DFT results

rhombohedral PbSiSn2 (R3m) (at the lattice parameters of Sn2GeSi) was studied in PET-OMAD-S (machine-learned potential), where its softest optical mode frequency at q = 0 (negative if unstable) equals -26.69 cm⁻¹.